3C-SiC (F-43m), O on C's site next to a vacancy of Si, 3C polytype, charge +1, spin 3/2, about C3v symmetry, nucleus: Si with 4 C at 1.84 to 1.89 Å, 1.84 Å from the atom with the most spin, mean of 6 alike; PBEsol on HSE06 geometries (remark: a state with opposed spins is lower; not HSE06's ground state; the isotropic part lacks core polarization); ²⁹Si isotropic hyperfine coupling constant: 8.31 MHz; ²⁹Si anisotropic hyperfine parameter b (with A∥ = a + 2b): 0.10 MHz
α-quartz SiO2 (P3221), interstitial O, charge +1, spin 1/2, about C1 symmetry, nucleus: Si with 4 O at 1.57 to 1.78 Å, 1.78 Å from the atom with the most spin; r2SCAN on HSE06 geometries (remark: the isotropic part lacks core polarization); ²⁹Si isotropic hyperfine coupling constant: 14.2 MHz; ²⁹Si anisotropic hyperfine parameter b (with A∥ = a + 2b): -0.59 MHz
diamond cubic Si (Fd-3m), Re on Si's site, charge +1, spin 1, about Td symmetry, nucleus: Si with 3 Si at 2.37 Å and 1 Re at 2.41 Å, 2.41 Å from the atom with the most spin, mean of 4 alike; PBEsol on HSE06 geometries (remark: another electronic state than HSE06's; not a gapped ground state in this method; the isotropic part lacks core polarization); ²⁹Si isotropic hyperfine coupling constant: 6.78 MHz; ²⁹Si anisotropic hyperfine parameter b (with A∥ = a + 2b): 0.30 MHz
beta-silicon nitride, vacancy–H complex (v_N–H_i), charge -1, spin 1/2, on the N site with 3 Si at a mean 1.74 Å, about C1 symmetry, nucleus: Si with 1 H at 1.71 Å and 3 N at 1.77 to 1.81 Å, 2.93 Å from the atom with the most spin; PBEsol on HSE06 geometries (remark: this charge is never the stable one; the isotropic part lacks core polarization); ²⁹Si isotropic hyperfine coupling constant: -415 MHz; ²⁹Si anisotropic hyperfine parameter b (with A∥ = a + 2b): -19.7 MHz
sinoite (disilicon dinitride oxide), nitrogen–silicon divacancy (VN–VSi), charge 0, spin 1/2, about C1 symmetry, nucleus: Si with 2 O at 1.64 to 1.66 Å and 2 N at 1.76 to 1.80 Å, part of the defect, 3.3 Å from the atom with the most spin; HSE06 (remark: the isotropic part lacks core polarization); ²⁹Si isotropic hyperfine coupling constant: 0.22 MHz; ²⁹Si anisotropic hyperfine parameter b (with A∥ = a + 2b): -0.36 MHz